* amorphous Al2O3 on an amorphous InGa3Zn2O8 substrate, O atom (bonded to 1 Ga at 1.95 Å, 1 W at 1.96 Å and 1 Zn at 2.00 Å; bonded to the added W; 1.6 Å into the amorphous InGa3Zn2O8 from the interface) at W on Ga's site with added H (charge +4; 2.5 Å into the amorphous InGa3Zn2O8 from the interface) in a stack: r²SCAN ΔSCF on HSE06 geometries (remark: atoms' shifts narrowly missed their lab check; one small model of the interface; includes a wider rearrangement of the stack; an unsure alignment; a lower structure may be missing) O 1s binding energy shift relative to the average inside the defect-free amorphous InGa3Zn2O8 0.67 eV
* hydroxylated α-Al2O3(1-102), with 4.1 terminal OH and 4.1 bridging OH per nm², O atom (bonded to H and C, and to Al of the surface; donating an H bond to O) of intact adsorbed acetic acid, coverage 0.82 per nm²: PBEsol ΔSCF on r²SCAN+rVV10 geometries (remark: not checked against measurements; a bond of the surface opens) binding-energy shift ΔE_b of the O 1s photoemission peak, taking O attached to both H and C in gas-phase AcOH as zero -2.47 eV
* hexagonal lanthana (P-3m1), complex of a germanium dopant on a lanthanum site and a nitrogen dopant on an oxygen site, charge 0, on the O site with 4 La at 2.37 to 2.45 Å, atom: O with 1 Ge at 1.81 Å and 3 La at 2.57 to 2.71 Å, 1.8 Å from the defect: r²SCAN ΔSCF (remark: such values missed their lab check) ΔE_B(O 1s) relative to the same site in the perfect lattice 0.83 eV, O 1s core-level binding energy shift relative to the average over O sites in the perfect crystal 0.96 eV, initial-state term of ΔE_B(O 1s) (defective minus perfect crystal, same site) 0.71 eV, final-state contribution to the O 1s core-level shift relative to the same site in the perfect crystal 0.12 eV
* amorphous In-Zn mixed oxide with a molar In-to-Zn ratio of 1:5, O atom (neighbours Zn at 1.97 Å (which has 4 O), Zn at 2.01 Å (4 O), Zn at 2.02 Å (3 O), Zn at 2.06 Å (5 O); 2.65 Å from the defect) at an O vacancy holding one H (charge -1; as H on metal; the missing O was bonded to 1 In and 3 Zn; nearest metals Zn at 1.8 Å, Zn at 2.0 Å, Zn at 2.2 Å, In at 2.7 Å and Zn at 3.0 Å): HSE06 ΔSCF on r²SCAN geometries (remark: not checked against measurements; a learned potential made the glass; it may ionize in a larger cell; metals trap two of the electrons, and in HSE06 such forms are almost never as stable as charge +1; includes a lasting rearrangement of the glass; without the cell's charged background, about 0.2 eV higher per unit of positive charge) E_B(O 1s) − ⟨E_B(O 1s, defect-free film)⟩ 0.07 eV
* amorphous HfO2 on amorphous InGaZn4O7, O atom (bonded to 2 Zn at 1.92 to 2.12 Å and 1 In at 2.12 Å; 5.1 Å from the defect's centre; 2.5 Å into the amorphous InGaZn4O7 from the interface) at N on O's site with added H (charge 0; 6.8 Å into the amorphous InGaZn4O7 from the interface) in a stack: HSE06 ΔSCF (remark: atoms' shifts narrowly missed their lab check; one small model of the interface) O 1s chemical shift relative to the same atom in the absence of the defect -0.01 eV
* amorphous Ga-Zn oxide (Ga:Zn = 2:1), O atom (neighbours Ga at 1.90 Å (which has 4 O), Ga at 1.90 Å (4 O), Ga at 1.95 Å (4 O); 2.37 Å from the defect) at an O vacancy (charge +2; the missing O was bonded to 2 Ga and 2 Zn; nearest metals Ga at 2.2 Å, Zn at 2.4 Å, Ga at 2.4 Å, Zn at 2.7 Å and Zn at 2.8 Å): r²SCAN ΔSCF (remark: not checked against measurements; a learned potential made the glass; without the cell's charged background, about 0.2 eV higher per unit of positive charge) E_B(O 1s) − ⟨E_B(O 1s, defect-free film)⟩ 0.59 eV
* amorphous In-Ga mixed oxide with a molar In-to-Ga ratio of 1:2, O atom (of a hydroxyl; neighbours Ga at 1.92 Å (which has 4 O), In at 2.13 Å (6 O); H at 0.976 Å; 0.98 Å from the defect) at interstitial H (charge +1; as a hydroxyl; nearest metals Ga at 2.5 Å, In at 2.6 Å, Ga at 2.7 Å, Ga at 2.8 Å and In at 3.2 Å): r²SCAN ΔSCF (remark: a learned potential made the glass; without the cell's charged background, about 0.2 eV higher per unit of positive charge) E_B(O 1s) − ⟨E_B(O 1s, defect-free film)⟩ 1.63 eV
* amorphous In-Ga mixed oxide with a molar In-to-Ga ratio of 2:1, O atom (neighbours In at 2.16 Å (which has 5 O), In at 2.18 Å (4 O), In at 2.27 Å (5 O), In at 2.30 Å (6 O); 2.48 Å from the defect) at an O vacancy holding one H (charge +1; as H on metal; the missing O was bonded to 2 In and 1 Ga; nearest metals In at 1.9 Å, Ga at 2.0 Å, In at 2.5 Å, In at 3.4 Å and In at 3.4 Å): r²SCAN ΔSCF (remark: not checked against measurements; a learned potential made the glass; without the cell's charged background, about 0.2 eV higher per unit of positive charge) E_B(O 1s) − ⟨E_B(O 1s, defect-free film)⟩ 0.28 eV